Calculated properties

formula  symmetry  system  functional  remark  γ_surf [J m⁻²]
rhombohedral AlGa₂Rh₄Y  #166  (10-10) facet, 3.7 Å film  HSE12s  doubtful: it includes the strain energy of another functional's geometry  1.86
Mn2FeB2  P4/mbm  (101) surface, 5.1 Å film  r²SCAN  doubtful  3.03
trigonal Cs₂F₆Pt  #164  (11-20) facet, 6.2 Å film  DFT-LDA  -  0.45
Pd3AuCu  C2/c  (001) surface, 8.9 Å film  LDA (VWN)  doubtful: it includes the strain energy of another functional's geometry  1.72